PET-MAD-S 1.6 (machine-learned potential) gives Al<sub>2</sub>Ga<sub>4</sub>P<sub>2</sub>As<sub>3</sub>Sb [Cm] a bulk modulus B of 68 GPa.

r2SCAN meta-GGA gives half-Heusler LiZnAs [F-43m] a bulk modulus B of 61 GPa.